Simulation summary

According to r2SCAN, a freestanding 0.81-nm-diameter nanowire oriented along the [100] direction of tetragonal intermetallic Al$_{3}$Zr (I4/mmm) (D023 structure, 12 atoms per repeat, as Al9Zr3) (remark: magnetic here, unlike the bulk, perhaps spuriously) has a mean relative bond-length change Δd/d$_{0}$ on relaxing the ideal bulk-truncated structure of -2.2 % and a largest center-to-center distance between atoms across the nanowire of 6.4 Å.